DFT results

LaHgHfAs3 (P21/m); r2SCAN; mean distance from Hg to its 6 nearest neighbours: 2.962 Å
HgCd2MgO4 (Cmmm); r2SCAN; mean distance from Hg to its 6 nearest neighbours: 2.465 Å